With GGA-PBEsol, we obtain for Al4Sb3P [P-43m] (remark: doubtful: it includes the strain energy of another functional's geometry) a formation energy of -0.19 eV/atom.
Calculations on neutral antisite Cu on the Al sublattice (Cu_Al) in D0a AlCu3 (Al-rich case, periodic cell with 32 atoms) with r²SCAN yield a formation energy of 1.09 eV.
With PET-MAD-S 1.6 (machine-learned potential), we obtain for F replacing H (F_H) (next to 2 Ga, 2 H and 1 Zr) in GaZrH3 [C2/c, monoclinic] (1 in every 18 substituted) a substitution energy of -3.35 eV.
Calculations on the (100) Si3GeSn2 surface [Imm2, orthorhombic] (slab thickness 6.1 Å, H-passivated) with GGA-PBEsol yield a surface energy relative to the bulk and H2 molecules of 0.213 J/m².
With PET-OMat-S (machine-learned potential), we obtain for zinc-blende aluminum phosphide a formation energy of -0.63 eV/atom. Measurements on it find a formation enthalpy of -164.4 kJ/mol (cubic, 298 K).
Calculations on the (110) surface of KNaSe [F-43m] (10.3 Å film) with HSE06@PBE yield a calculated band gap of 2.73 eV.
Calculations on a neutral Mg vacancy in normal spinel Mg2TiO4 [Fd-3m] (28-atom cell) with LDA yield a net spin moment of the cell of 2 μB and a largest spin moment on one atom of 0.308 μB.
With LDA, we obtain for the (10-10) 4H-silicon carbide surface (slab thickness 10.7 Å, H-passivated) a surface energy relative to the bulk and H2 molecules of -0.292 J/m².
Calculations on Hg at a substitutional site (Hg_Al) in aluminum (Al) (1 in every 27 substituted) with r²SCAN yield a lattice constant a of 4.012 Å, a mean distance from the doped site to its 12 nearest neighbours of 2.876 Å and a change in volume per atom of 1.732 %.
With GGA-PBEsol, we obtain for a film, in (001) orientation, of palladium (Pd) (thickness of about 10 Å, with substitution of the outermost Pd by Co) a density of states within about 0.2 eV of the Fermi level of 1.310 states/eV per atom, a spin polarisation near the Fermi level of -72.45 % and a largest spin moment on one atom of 2.064 μB.
With HSE06@PBE, we obtain for potassium tetrachloroaurate(III) (KAuCl4) [I4/mcm, tetragonal] a calculated band gap of 2.81 eV.
With r²SCAN+D3(BJ), we obtain for As replacing Se (As_Se) in WSSe [P-3m1, trigonal] (1 in every 8 substituted) a substitution energy of 1.54 eV.
Calculations on SnGe5N8 [Pm, monoclinic] with LDA (remark: doubtful) yield a hole mass (harmonic mean over directions) of 4.517 m_e.
Calculations on the (11-20) NbInSi2 surface [R3m, rhombohedral] (6.9 Å thin film) with GGA-PBE (remark: doubtful: it includes the strain energy of another functional's geometry) yield a surface energy of 0.93 J/m2.
With CHGNet 0.3.0+D3(BJ) (machine-learned potential), we obtain for Cd4TeS3 [P-43m, cubic] an elastic Debye temperature of 136.8 K.
With GGA-PBEsol, we obtain for the (110) Ti2CN surface [P4/mmm, tetragonal] (6.4 Å thin film) a density of states within about 0.2 eV of the Fermi level of 0.308 states/eV per atom.
Calculations on neutral antisite Mg on the Zn sublattice (Mg_Zn) in ZnCdMg2O4 [Pm, monoclinic] (pure-element reservoirs, 32-atom supercell) with GGA-PBE yield a formation energy of -2.45 eV.
With GGA-PBEsol, we obtain for L10 NiPt [P4/mmm] a magnetic moment of 0.54 μB/atom. In the lab, NiPt (disordered, Fm-3m) shows a saturation moment per atom of 0.25 μB (disordered, vibrating sample magnetometer).
With SCAN, we obtain for a sheet of GeCrTe3 a largest spin moment on one atom of 3.085 μB.
Calculations on SnHfZr2Pb4O12 [I4mm, tetragonal] with SevenNet-0 (machine-learned potential) yield a formation energy of -2.24 eV/atom.
Calculations on Ga2NP [P3m1, trigonal] with GGA-PBEsol yield a calculated band gap of 0.00 eV.
With GGA-PBE, we obtain for the (100) surface of VNbO4 [P-421m] (4.7 Å film) a work function of 5.19 eV.
With r²SCAN, we obtain for beta-gallium(II) sulfide a calculated band gap of 1.90 eV. In experiments on GaS (P63/mmc), the band gap is 2.5 eV.
Calculations on ZrHf3O8 [P1, triclinic] with GGA-PBEsol yield an energy of mixing from HfO2 and ZrO2 in the P21/c structure of 0.672 meV/atom.
Calculations on NbWSe2Te2 [P3m1, trigonal] with r²SCAN+rVV10 yield a density of states within about 0.4 eV of the Fermi level of 0.435 states/eV per atom.
Calculations on a neutral As vacancy in RbMg2AsSe [I-4m2] (under -1% of biaxial strain in the (001) plane (on the ordered crystal's own axes), 25-atom cell, from the pure elements) with AM05 (remark: doubtful: it includes the strain energy of another functional's geometry) yield a formation energy of 2.52 eV.
With LDA, we obtain for an atomically thin sheet of SnVSe4 [P2/m, monoclinic] (1-layer slab) (remark: doubtful: it includes the strain energy of another functional's geometry) a formation energy of -0.39 eV/atom.
With WC, we obtain for a film, in (110) orientation, of iron (Fe) (thickness of about 10 Å, with substitution of the outermost Fe by Ru) a magnetic moment of 1.46 μB/atom.
Calculations on PtAl2Th [Cmcm, orthorhombic] with r²SCAN+SOC yield a volume of 20.1 Å³/atom.
With LDA, we obtain for a neutral Te monovacancy (V_Te) in a sheet of Pt2STe (supercell size: 36 atoms) a height between the outermost atoms of 4.019 Å.
With SevenNet-0+D3(BJ) (machine-learned potential), we obtain for neutral antisite Al on the As sublattice (Al_As) in aluminum arsenide (AlAs) (As-rich case, periodic cell with 32 atoms) a formation energy of 3.33 eV.
With MACE-MPA-0+D3(BJ) (machine-learned potential), we obtain for GaIn3Te2SeS [Cm, monoclinic] a formation energy of -0.40 eV/atom.